DFT results

ordered Hf₀.₅Zr₀.₅O₂ (P2₁), Zr-site Zn, atomically ordered alloy / r2SCAN meta-GGA / Bader charge of the Zn atom (defect charge 0): 1.40 e / Bader charge of the Zn atom (defect charge -2): 1.40 e
δ-ZnCl₂(100) surface, top Zn atom (originally bonded to 4 Cl) carrying 2 I (the surface has 2 Cl fewer), periodic surface cell, 1.82 nm² in area / r²SCAN+rVV10 / Bader charge of the Zn atom: 1.00 e / total Bader charge of the ligands: -0.76 e / outward displacement of the Zn atom: 0.18 Å / length of the Zn atom's shortest bond to the surface: 2.28 Å / number of the Zn atom's remaining bonds to the surface: 2
cubic ordered In₀.₂₅Al₀.₇₅P (P4̄3m), Al-site Zn, atomically ordered alloy / r2SCAN meta-GGA / Bader charge of the Zn atom (defect charge +1): 0.66 e / Bader charge of the Zn atom (defect charge 0): 0.67 e / Bader charge of the Zn atom (defect charge -1): 0.68 e